Task: estimate the r²SCAN result for H_O (one H on an O site) in amorphous In-Ga-Zn oxide with In:Ga:Zn = 5:1:3 (averaged over sites, E$_{F}$ = CBM, ½O$_{2}$ and ½H$_{2}$ references) (remark: a learned potential made the glass; not checked against measurements; some of its traps are shallow in r2SCAN, and may ionise in a larger cell).
Answer: formation energy at charge -1 5.25 eV

Task: estimate the optB88-vdW//rev-vdW-DF2 result for CCHCHCC(C)O_ads on iridium (211) (remark: the same calculation in rev-vdW-DF2 missed its lab check).
Answer: formation energy relative to CH$_{4}$(g), H$_{2}$O(g) and H$_{2}$(g) 6.74 eV

Task: estimate the HISS result for an interstitial O2 molecule in amorphous InGaZnO4 of low density (4.75 g/cm³) (at a site beside a void where it rests at charge 0 as a triplet O2 molecule, with O bonded to no metal, and O bonded to Zn at 2.49 Å, Fermi level at the conduction band minimum, against O2 gas) (remark: a learned potential made the glass; not checked against measurements, and a related check on crystals missed; without dispersion; one site in one model).
Answer: formation energy at charge 0 -0.04 eV, formation energy at charge -1 -1.03 eV and formation energy at charge -2 -1.11 eV

Task: estimate the optB88-vdW//rev-vdW-DF2 result for Ru(cyclo[C(CH2)CHCHCHCH])(MeCp) adsorbed on Ru(0001) (remark: the same calculation in rev-vdW-DF2 missed its lab check).
Answer: E$_{form}$ (ref. Ru(s), CH$_{4}$(g), H$_{2}$(g)) 10.37 eV

Q: What does r²SCAN+rVV10//rev-vdW-DF2 give for H atom adsorbed on PtSi(011), Si-terminated, in the setting with b < a < c (remark: the same calculation in rev-vdW-DF2 missed its lab check)?
A: The formation energy relative to H$_{2}$(g) is -0.82 eV.

Q: What does rev-vdW-DF2 give for AlF$_{2}$ on Al/Rh-terminated RhAl(110) (remark: this method missed its lab check)?
A: The E$_{form}$ (ref. Al(s), HF(g), H$_{2}$(g)) is -4.35 eV.

Q: What does HSE give for O-site F in amorphous Ga-Zn mixed oxide ([Ga]:[Zn] = 1:5) (mean over 7 sites with 3 Zn around the defect's anion, Fermi level at the conduction band minimum, against ½F2 and ½O2) (remark: a learned potential made the glass; not checked against measurements; some of its traps are shallow in r2SCAN, and may ionise in a larger cell)?
A: The formation energy at charge -1 is 0.10 eV.

Q: What does rev-vdW-DF2 give for Zr(CH3NCH2)(N(CH3)2)2Cp adsorbed on Si-terminated ZrSi2(021) (axes c < a < b) (remark: this method missed its lab check)?
A: The ΔE$_{f}$ [Zr(s), CH$_{4}$(g), NH$_{3}$(g), H$_{2}$(g) reference] is 7.19 eV.

Task: estimate the rev-vdW-DF2 result for CH2OH adsorbed on Co/Si-terminated CoSi2(110) (remark: this method missed its lab check).
Answer: formation energy relative to CH$_{4}$(g), H$_{2}$O(g) and H$_{2}$(g) 0.80 eV

Q: What does r²SCAN+rVV10//rev-vdW-DF2 give for CHCCH on Ni/Si-terminated NiSi(111) (remark: the same calculation in rev-vdW-DF2 missed its lab check)?
A: The formation energy referenced to gas-phase CH$_{4}$ and H$_{2}$ is 3.44 eV.

Task: estimate the HSE06 (relaxed in HSE06) result for one added water molecule (whole or as two hydroxyls) in amorphous In-Zn oxide (In:Zn = 1:5) (mean over sites beside voids, Fermi level at the conduction band minimum, against water vapour) (remark: a learned potential made the glass; not checked against measurements, and a related check on crystals missed; without dispersion).
Answer: formation energy (charge 0, as two hydroxyls) -0.97 eV and formation energy (charge 0, as a whole molecule) -0.03 eV

Q: What does HSE06 (relaxed in HSE06) give for Cl on O's site in amorphous In-Zn oxide (In:Zn = 1:2) (at an O site originally bonded to Zn at 1.88 Å, In at 2.03 Å, In at 2.05 Å, Fermi level at the conduction band minimum, against ½Cl2 and ½O2) (remark: a learned potential made the glass; not checked against measurements; one site in one model; includes a lasting rearrangement of the glass)?
A: The formation energy at charge +1 is 1.58 eV.

Task: estimate the r²SCAN+rVV10//rev-vdW-DF2 result for CH$_{3}$NHCH$_{2}$_ads on copper (111) (remark: the same calculation in rev-vdW-DF2 missed its lab check).
Answer: formation energy relative to CH$_{4}$(g), NH$_{3}$(g) and H$_{2}$(g) 2.10 eV

Q: What does r²SCAN+rVV10//rev-vdW-DF2 give for SiBrCl adsorbed on Si-terminated NbSi2(10-12) (remark: the same calculation in rev-vdW-DF2 missed its lab check)?
A: The formation energy relative to HCl(g), SiH$_{4}$(g), HBr(g) and H$_{2}$(g) is -2.28 eV.

Q: What does RPBE//rev-vdW-DF2 give for Al(C2H5) adsorbed on Al/Ir-terminated IrAl(110) (remark: the same calculation in rev-vdW-DF2 missed its lab check)?
A: The E$_{form}$ (ref. Al(s), CH$_{4}$(g), H$_{2}$(g)) is -0.06 eV.

Task: estimate the HSE result for O-vacancy defect in an a-In-Ga-O film composition of In:Ga = 2:1 (atomic) (O coordination 1 In + 2 Ga, mean of 4 sites, Fermi level at E$_{C}$, versus ½O$_{2}$) (remark: a learned potential made the glass; not checked against measurements).
Answer: formation energy at charge +2 2.45 eV

Q: What does RPBE//rev-vdW-DF2 give for SiF$_{2}$I* on Si-terminated Mo$_{5}$Si$_{3}$(110) (remark: the same calculation in rev-vdW-DF2 missed its lab check)?
A: The formation energy relative to HF(g), SiH$_{4}$(g), HI(g) and H$_{2}$(g) is -3.09 eV.

Q: What does r²SCAN+rVV10//rev-vdW-DF2 give for BH$_{2}$ on F-precovered Mo(110) (10.7 F/nm²) (A = 1.12 nm²) (remark: the same calculation in rev-vdW-DF2 missed its lab check on clean surfaces; the layer rearranges into a higher form than its reference, and a lower one may exist; the layer has a lower arrangement that the search missed)?
A: The formation energy referenced to gas-phase BH$_{3}$ and H$_{2}$ is -2.44 eV and the change in E$_{ads}$ with respect to the pristine surface (positive = less strongly bound) is 0.21 eV.

Q: What does optB88-vdW//rev-vdW-DF2 give for SiCl$_{2}$CH$_{3}$* on ScSi(010) (Sc/Si termination, cell with c < a < b) (remark: the same calculation in rev-vdW-DF2 missed its lab check; the program warned about an electronic state; some starts fell apart, so it may be short-lived)?
A: The formation energy relative to CH$_{4}$(g), SiH$_{4}$(g), HCl(g) and H$_{2}$(g) is -3.62 eV.

Q: What does RPBE//rev-vdW-DF2 give for SiHCH$_{3}$ adsorbate on Si-terminated RhSi(011) with the MnP structure (lattice axes b < a < c) (remark: the same calculation in rev-vdW-DF2 missed its lab check)?
A: The formation energy relative to CH$_{4}$(g), SiH$_{4}$(g) and H$_{2}$(g) is -0.13 eV.

Q: What does RPBE//rev-vdW-DF2 give for CHCHCCHCH adsorbed on Ni-terminated δ-Ni2Si(100) (axes b < a < c) (remark: the same calculation in rev-vdW-DF2 missed its lab check)?
A: The formation energy referenced to gas-phase CH$_{4}$ and H$_{2}$ is 7.24 eV.

Q: What does optB88-vdW//rev-vdW-DF2 give for cyclo[C(CH$_{3}$)CH$_{2}$CH$_{2}$CH$_{2}$CH$_{2}$]* on Rh(211) (remark: the same calculation in rev-vdW-DF2 missed its lab check)?
A: The formation energy referenced to gas-phase CH$_{4}$ and H$_{2}$ is 3.47 eV.

Task: estimate the rev-vdW-DF2 result for SiH$_{3}$ adsorbed on the Cl-precovered Si-terminated C54-TiSi$_{2}$(111) surface (10.3 Cl/nm²) (A = 1.36 nm²) (remark: this method missed its lab check on clean surfaces; the surface itself rearranges; the layer rearranges into a lower form than its reference; the layer has a lower arrangement that the search missed; may include a further rebuilding of the surface).
Answer: formation energy referenced to gas-phase SiH$_{4}$ and H$_{2}$ 0.27 eV and change in E$_{ads}$ with respect to the pristine surface (positive = less strongly bound) 0.67 eV

Task: estimate the r²SCAN+rVV10//rev-vdW-DF2 result for Sc(N(CH3)2) adsorbed on Al/Sc-terminated Al3Sc(111) (remark: the same calculation in rev-vdW-DF2 missed its lab check).
Answer: ΔE$_{f}$ [Sc(s), CH$_{4}$(g), NH$_{3}$(g), H$_{2}$(g) reference] 0.70 eV

Task: estimate the rev-vdW-DF2 result for atomic Cu adsorbed on Al-terminated θ-CuAl2(001) precovered with 21.9 Cu per nm² (A = 1.46 nm²) (remark: this method missed its lab check on clean surfaces; the surface itself rearranges; the layer rearranges into a lower form than its reference; the layer has a lower arrangement that the search missed; the layer is metastable).
Answer: formation energy relative to Cu(s) 0.57 eV and change in E$_{ads}$ with respect to the pristine surface (positive = less strongly bound) 0.17 eV

Q: What does r²SCAN+rVV10//rev-vdW-DF2 give for CNHC_ads on nickel (111) (remark: the same calculation in rev-vdW-DF2 missed its lab check)?
A: The formation energy relative to CH$_{4}$(g), NH$_{3}$(g) and H$_{2}$(g) is 4.72 eV.

Q: What does optB88-vdW//rev-vdW-DF2 give for Ti(NH2)CpCl3 adsorbed on N/Ti-terminated TiN(100) (remark: the same calculation in rev-vdW-DF2 missed its lab check)?
A: The reaction energy of formation from solid titanium and the gases CH$_{4}$, HCl, NH$_{3}$ and H$_{2}$ is -2.91 eV.

Task: estimate the rev-vdW-DF2 result for the Al(CH$_{3}$CH(CH$_{2}$)CH$_{3}$)F fragment adsorbed on the (110) surface of CoAl terminated by both aluminum and cobalt (remark: this method missed its lab check).
Answer: ΔE$_{f}$ [Al(s), CH$_{4}$(g), HF(g), H$_{2}$(g) reference] -0.53 eV

Q: What does RPBE//rev-vdW-DF2 give for Al-terminated Al$_{3}$Ti(110) with an adsorbed N atom (remark: the same calculation in rev-vdW-DF2 missed its lab check)?
A: The formation energy referenced to gas-phase NH$_{3}$ and H$_{2}$ is -0.03 eV.

Q: What does HSE06 (relaxed in HSE06) give for one added water molecule (whole or as two hydroxyls) in amorphous In-Ga oxide (In:Ga = 1:1) (at a site beside a void where it rests at charge 0 as two hydroxyls, with O bonded to In at 2.12 Å, In at 2.17 Å, and O bonded to Ga at 1.99 Å, Ga at 2.09 Å, In at 2.27 Å, Fermi level at the conduction band minimum, against water vapour) (remark: a learned potential made the glass; not checked against measurements, and a related check on crystals missed; without dispersion; one site in one model; includes a lasting rearrangement of the glass)?
A: The formation energy at charge 0 is -0.52 eV.

Q: What does r²SCAN+rVV10//rev-vdW-DF2 give for Al(CH3CH(CH2)CH3)I adsorbed on Al-terminated γ-TiAl(110) (remark: the same calculation in rev-vdW-DF2 missed its lab check; some starts fell apart, so it may be short-lived; the slab's lower magnetic state isn't used)?
A: The ΔE$_{f}$ [Al(s), CH$_{4}$(g), HI(g), H$_{2}$(g) reference] is 0.22 eV.

Task: estimate the r²SCAN result for a peroxide center from intrinsic hole trapping (q = +2) in amorphous indium-gallium-zinc oxide with a metal atom ratio of 2:1:2 (on atoms within a few Å of an O site at the top of the valence band, originally bonded to Zn at 1.97 Å, Zn at 2.01 Å, In at 2.12 Å, In at 2.15 Å, Fermi level at the conduction band minimum, against the perfect film) (remark: a learned potential made the glass; not checked against measurements, and a related check on crystals missed; one site in one model; the holes would rather be in the valence band).
Answer: formation energy at charge +2 3.36 eV